DFT results

At the r²SCAN+rVV10 level, a vertical HfSSe/InSe heterostructure of monolayers shows a binding energy of 12.8 meV/Å², a spacing of 3.48 Å and an interface dipole of 0.0443 eV.

According to r²SCAN+rVV10 with HSE06 band edges, F-43m GaAs(110) on Pnma Nd2S3(101) (remark: 4f levels left out) has a valence offset (film less substrate) of 0.620 eV and a conduction offset (film less substrate) of 0.496 eV.

According to r²SCAN+rVV10 with HSE06 band edges, the α-Pt2Si(101)/rhombohedral ZnPtF6(01-12) interface (remark: this method failed a lab check: a barrier's change between two metals on one substrate) has an electron barrier of 1.37 eV and a hole barrier of 2.90 eV.

At the r²SCAN+rVV10 with HSE06 band edges level, Fm-3m LiH(100) on F-43m GaAs(100) shows a valence offset (film less substrate) of -1.76 eV and a conduction offset (film less substrate) of 0.900 eV.

According to DFT (r2SCAN), TaSi2/Ga2AsP(001) has an interface energy of 1.64 J/m².

At the r²SCAN+rVV10 level, hexagonal Sm(0001) on a cubic BaF2(110) substrate, fit 3 (remark: this method failed a lab check: work of separation) shows a work of separation of 0.709 J/m².

At the DFT (r2SCAN) level, rhombohedral Sc3Hf5N8 (R-3m) shows a density of 10.30 g/cm³, an energy above competing phases of 1 meV/atom, a cohesive energy of 7.20 eV/atom and a states at Fermi level of 0.23 per eV per atom.

According to r²SCAN+rVV10, CoAl(110) on ZrO2(001) (baddeleyite structure) has a spacing of 1.31 Å.

According to r²SCAN+rVV10 with HSE06 band edges, tetragonal CuGaS2(110) on top of tetragonal Rb2CaH4(001) has a valence offset (film less substrate) of 0.198 eV and a conduction offset (film less substrate) of -2.05 eV.

At the r²SCAN+rVV10 level, hexagonal K3As(0001) on a trigonal GaPO4(0001) substrate shows a work of separation of 2.03 J/m², a shortest distance across of 2.30 Å and an interface dipole of -2.63 eV.

According to r²SCAN+rVV10, hexagonal PdTe(10-10) on a hexagonal LaSeF(10-12) substrate (remark: this method failed a lab check: work of separation) has a work of separation of 0.643 J/m².

According to r²SCAN+rVV10, ilmenite-type CaSnO3(01-12) on a cubic InP(110) substrate has a work of separation of 0.739 J/m², a shortest distance across of 2.17 Å and an interface dipole of -0.947 eV.